Simulation summary

We ran r2SCAN+rVV10 on R-3 CrGeTe3(0001) on I4/mcm BaTe2(101) and found that its ideal work of separation (W_sep) is 0.421 J m-2, its smallest cross-interface atomic separation is 3.17 angstrom and its interfacial dipole shift is 0.761 eV.
When Hf₂TcIn (Fm3̄m, cubic) is calculated with r²SCAN, the bulk modulus is 155 GPa.
When ThNiAs₂ (P4/nmm, tetragonal) is calculated with r²SCAN, the first-step mass gain due to Mg uptake is 2.8 %.
We ran r2SCAN+rVV10 with HSE06 band edges on an indium monotelluride (111)/SrAgP(0001) Schottky contact (remark: this method failed a lab check: a barrier's change between two metals on one substrate) and found that its barrier height ΦBn is 1.05 eV and its barrier height ΦBp is -0.112 eV.
We ran r²SCAN on Nb₃Hf/a-ZrO₂ (remark: a learned potential made the glass) and found that its separated-electrode WF is 3.74 eV and its unrelaxed work of separation is 3.58 J m-2.
When monolayer platinum disulfide supported on chromium(110) is calculated with r2SCAN+rVV10 with HSE06 band edges (remark: the sheet didn't stay whole; this method failed a lab check: a barrier's change between two contacts, against spectra), the barrier height ΦBn is 1.38 eV and the barrier height ΦBp is 1.27 eV.
When Pnma Ni2Si(001) on Pnma BaCl2(100) is calculated with r2SCAN+rVV10 (remark: this method failed a lab check: work of separation), the ideal work of separation (W_sep) is 0.763 J m-2.
When a film of CaPdF₆(101̄1) on lutetium pyrosilicate (110) is calculated with r2SCAN+rVV10 with HSE06 band edges, the valence band offset ΔEv (positive if lower in Lu₂Si₂O₇) is -1.98 eV and the conduction band offset ΔEc (positive if lower in Lu₂Si₂O₇) is -4.27 eV.
We ran r2SCAN+rVV10 with HSE06 band edges on 1L-Mo₀.₇₅W₀.₂₅Se₂/1L-gallium(II) sulfide (remark: this method failed a lab check: barrier for holes) and found that its valence band offset ΔEv (positive if lower in Mo₀.₇₅W₀.₂₅Se₂) is -1.29 eV.
We ran r2SCAN+rVV10 on monolayer molybdenum diselenide supported on ruthenium(112̄0) and found that its unrelaxed work of separation W_sep is 1.68 J m-2, its out-of-plane spacing between the 2D layer and the electrode is 2.19 angstrom, its work function Φ of the contact is 4.45 eV and its change in E_vac after adding the 2D layer is 0.154 eV.
We ran r2SCAN+rVV10 on ruthenium dioxide (100) deposited on Mg₂NF(001) and found that its smallest cross-interface atomic separation is 2.00 angstrom and its interfacial dipole shift is 1.65 eV.
We ran r2SCAN+rVV10 on Pt₂B(0001) deposited on ruthenium(0001), lattice match 2 and found that its ideal work of separation (W_sep) is 4.03 J m-2, its smallest cross-interface atomic separation is 2.55 angstrom and its ΔΦ (Pt₂B relative to Ru) is 0.428 eV.
When Zr₂IrZn (Fm3̄m, cubic) is calculated with PBEsol, the ρ_calc is 10.32 g/cc, the formation energy ΔEcp relative to the most competing phases is 108 meV/atom and the DOS at the Fermi level is 0.86 per eV per atom.
We ran r2SCAN+rVV10 with HSE06 band edges on R-3m RbLaS2(0001) on R-3m Sb2Te3(0001) and found that its valence band offset ΔEv (positive if lower in Sb₂Te₃) is 0.172 eV and its conduction band offset ΔEc (positive if lower in Sb₂Te₃) is 3.39 eV.
We ran r2SCAN+rVV10 on tetragonal zirconia(001) deposited on RbDyO₂(0001) and found that its ideal work of separation (W_sep) is 0.264 J m-2, its smallest cross-interface atomic separation is 3.00 angstrom and its interfacial dipole shift is 2.16 eV.
We ran r2SCAN+rVV10 with HSE06 band edges on an indium(110)/zinc germanium phosphide (100) Schottky contact (remark: this method failed a lab check: a barrier's change between two metals on one substrate) and found that its barrier height ΦBn is 1.28 eV and its barrier height ΦBp is 0.589 eV.
We ran a dielectric-dependent hybrid+SOC on PbZr0.25Ti0.75O3/SrSnO3 on SrSnO3(001) (remark: this method failed a lab check: barrier for electrons) and found that its conduction band offset ΔEc (positive if lower in PbZr₀.₂₅Ti₀.₇₅O₃) is 0.225 eV.
When niobium(110) deposited on erbium(101̄1) is calculated with r2SCAN+rVV10, the ideal work of separation (W_sep) is 2.96 J m-2, the smallest cross-interface atomic separation is 2.94 angstrom and the ΔΦ (Nb relative to Er) is 1.40 eV.
We ran r2SCAN+rVV10 on silver(110) deposited on BaPdS₂(110) and found that its smallest cross-interface atomic separation is 2.44 angstrom and its interfacial dipole shift is 1.24 eV.
We ran r2SCAN+rVV10 on molybdenum(110) deposited on ferroelectric orthorhombic zirconia(100), lattice match 3 (remark: this method failed a lab check: work of separation) and found that its ideal work of separation (W_sep) is 2.16 J m-2.
We ran r2SCAN+rVV10 with HSE06 band edges on a film of tricalcium tungstate (101̄) on barium stannate (110) and found that its valence band offset ΔEv (positive if lower in BaSnO₃) is 0.0898 eV and its conduction band offset ΔEc (positive if lower in BaSnO₃) is 2.12 eV.
When AlGa₃N₄(010) [wurtzite (11-20)] deposited on indium phosphate (011) is calculated with r2SCAN+rVV10, the ideal work of separation (W_sep) is 1.20 J m-2, the smallest cross-interface atomic separation is 1.83 angstrom and the interfacial dipole shift is -0.972 eV.
When a film of sodium sulfide (111) on sodium lutetium sulfide (101̄4), lattice match 2 is calculated with r2SCAN+rVV10 with HSE06 band edges, the valence band offset ΔEv (positive if lower in NaLuS₂) is -0.193 eV and the conduction band offset ΔEc (positive if lower in NaLuS₂) is 0.145 eV.
When R-3 MnTiO3(0001) on R-3m Sb2Te3(0001) is calculated with r2SCAN+rVV10, the ideal work of separation (W_sep) is 0.637 J m-2, the smallest cross-interface atomic separation is 2.82 angstrom and the interfacial dipole shift is -0.731 eV.
When I4/mcm KN3(100) on P63/mmc MoTe2(0001) is calculated with r2SCAN+rVV10, the ideal work of separation (W_sep) is 0.258 J m-2, the smallest cross-interface atomic separation is 3.46 angstrom and the interfacial dipole shift is -0.112 eV.
We ran r2SCAN+rVV10 on strontium titanate (100) deposited on calcium oxide (100) and found that its ideal work of separation (W_sep) is 1.04 J m-2, its smallest cross-interface atomic separation is 1.96 angstrom and its interfacial dipole shift is 2.17 eV.
We ran r2SCAN+rVV10 with HSE06 band edges on a film of strontium peroxide (001) on rhombohedral alumina(011̄2) and found that its valence band offset ΔEv (positive if lower in Al₂O₃) is 0.326 eV and its conduction band offset ΔEc (positive if lower in Al₂O₃) is -3.17 eV.
We ran r2SCAN+rVV10 on tungsten carbide (101̄0) deposited on erbium(101̄0), lattice match 2 and found that its ideal work of separation (W_sep) is 4.09 J m-2, its smallest cross-interface atomic separation is 2.21 angstrom and its ΔΦ (WC relative to Er) is 1.95 eV.
When aluminum(100) deposited on rubidium iodide (100) is calculated with r2SCAN+rVV10 (remark: this method failed a lab check: work of separation), the ideal work of separation (W_sep) is 0.243 J m-2.
We ran r²SCAN on MnNi₅ (Cmmm, orthorhombic) and found that its bulk modulus is 197 GPa.
When Im-3m Ta(100) on P21/c La2SiO5(100) is calculated with r2SCAN+rVV10 (remark: this method failed a lab check: work of separation), the ideal work of separation (W_sep) is 1.67 J m-2.
We ran r2SCAN+rVV10 on P213 PtAl(111) on Fm-3m Co2FeAl(111) and found that its ideal work of separation (W_sep) is 5.01 J m-2, its smallest cross-interface atomic separation is 2.47 angstrom and its ΔΦ (PtAl relative to Co₂FeAl) is 0.577 eV.